Calculated properties

1. Pb4Cd2O4BrCl3 (space group P1): rVV10 highest zone-center phonon frequency of the computed cell 460.2 1/cm, enthalpy of mixing ΔH_mix from the C2/m end members Pb2CdO2Cl2 and Pb2CdO2Br2 1.932 meV per atom
2. Zr2ZnIn, (100) film, about 11 Å thick ({110} on the underlying tetragonal axes), with Sn for the outermost In: HSE03 calculated E_gap 0.00 eV
3. Sr2Rh5Ge4 (space group Fmmm): DFT (r2SCAN) cell parameter a 5.784 angstrom, unit-cell parameter b 10.11 angstrom, length of lattice vector c 14.22 angstrom
4. Hf2Sn3Se10 (space group C2/m): r²SCAN+D3(BJ) volume per atom 26.2 Å³ per atom
5. CaLa4N4 (space group I4/m): PET-OMat-S (machine-learned potential) bulk modulus K 73 GPa
6. Yb2Pd2In (space group P4/mbm), substitutional Pb on the In site, 1 in every 6 substituted: HSEsol (remark: doubtful) density of electronic states g(E) within roughly 0.4 eV on either side of the Fermi level 0.387 states/eV per atom
7. CuGaSTe (space group Cc), (010) surface plane, d_slab = 12.0 Å: HSE12s calculated smallest direct gap 2.401 eV
8. TaCo (space group Cmcm), (110) surface, 4.2 Å film: DFT (r2SCAN) density of electronic states g(E) within roughly 0.2 eV on either side of the Fermi level 0.962 states/eV per atom
9. Hf3ZrIn4N8 (space group I4mm): hybrid DFT (HSE06) (remark: doubtful: it includes the strain energy of another functional's geometry) formation energy -0.67 eV/atom
10. WMo2O6 (space group P42/mnm), (100) surface plane, d_slab = 9.8 Å: DFT (PBEsol) surface energy σ 1.51 J/m²
11. Hf2VC3 (space group P-3m1), (10-10) surface plane, d_slab = 5.5 Å: hybrid DFT (HSE06) calculated E_gap 0.00 eV
12. LaZnSi (space group P-6m2): DFT (r2SCAN) density of electronic states g(E) within roughly 0.2 eV on either side of the Fermi level 0.678 states/eV per atom, Fermi velocity averaged over the Fermi surface 3.387 10⁵ m/s